Calculated properties

HfZrTi₂Fe₄Ir₄Ga₄ (I4̄2m)
functional: DFT-HSE06
enthalpy of mixing ΔH_mix from the P4̄m2 end members HfTiFe₂Ir₂Ga₂ and ZrTiFe₂Ir₂Ga₂: 0.189 meV atom⁻¹